Simulation summary

Calculations on a Br dopant on a S site (Br_S) (site 2 of 6) in KP2BiS6 [P21, no. 4] (1 in 24) with r2SCAN yield a total spin moment per cell of 1 μB and a largest on-site spin moment of 0.209 μB.
With TM, we obtain for the Pt2GeSi2 (010) surface [P21/m, no. 11] (5.4 Å film) a work function of 4.63 eV.
Calculations on ordered Zr2.5Ti0.5Zn2 [P4/mmm, no. 123] with vdW-DF yield a DOS near EF (about ±0.4 eV) of 0.850 states/eV per atom.
Calculations on a neutral Ti vacancy in a sheet of TiGeTe4 (36-atom cell) with LDA yield a work function of 4.89 eV.
Calculations on the MoTi4C4 (001) surface [I4/m, no. 87] (8.6 Å film) with r2SCAN yield a work function of 3.99 eV.
Calculations on antiperovskite Mn4N [Pm-3m] with r2SCAN yield a cell parameter a of 3.990 Å, a mass per unit volume of 6.112 g/cm^3, an average nearest-neighbour interatomic distance of 2.160 Å and a mean separation ⟨d⟩ between nitrogen and its 6 closest neighbors of 1.995 Å. As measured, it has a = 3.868 Å (Fe4N type, N-rich limit of homogeneity range) and a density of 6.76 g/cm³ (X-ray).
Calculations on a neutral Au vacancy (site 2 of 2) in MgAu6Ag [P-6m2] (24-atom cell, from the pure elements) with r2SCAN (remark: doubtful) yield a formation enthalpy of 0.56 eV.
Calculations on a neutral Ru vacancy (V_Ru) (site 2 of 3) in Al6CoRu5 [P4/mmm, no. 123] (24-atom cell) with r²SCAN+SOC yield a DOS near EF (about ±0.4 eV) of 0.663 states/eV per atom.
With r²SCAN+D3(BJ)+SOC, we obtain for a neutral Ag vacancy (V_Ag) (site 2 of 2) in HgAg2GeTe4 [I-4, no. 82] (32-atom cell, from the pure elements) a formation enthalpy of 0.39 eV.
With r2SCAN, we obtain for a neutral Sn vacancy (V_Sn) in SnInNi3Se2 [R-3m, no. 166] (28-atom cell) an average outward displacement of the defect's nearest neighbors of 0.099 Å and a largest host-atom relaxation distance of 0.142 Å.
Calculations on Zr3Au3Cu2 [P-62m] with r²SCAN+D3(BJ)-ATM yield a cell volume per atom of 17.8 Å³ per atom.
With HSE12s, we obtain for a neutral P vacancy (site 2 of 3) in Sr2AgCu3P4 [P-4m2] (30-atom cell) a DOS near EF (about ±0.4 eV) of 0.284 states/eV per atom.
Calculations on VNb2Ti [F-43m, no. 216] with PBEsol yield a formation enthalpy of 0.07 eV/atom.
With HSE06, we obtain for Zr2TiCo2Si3 [Cmc21] a calculated band gap Eg of 0.00 eV.
With TASK, we obtain for a Si dopant on a B site (Si_B) in NaBC [P63/mmc, no. 194] (1 in 18) a calculated widest band gap in the vicinity of the Fermi level of 1.001 eV and a calculated HOMO-LUMO energy gap ΔEHL of 0.000 eV.
Calculations on a (100)-oriented film of CuPd2Zr (about 8 Å thick ({110} on the underlying tetragonal axes)) with LDA yield a calculated band gap Eg of 0.00 eV.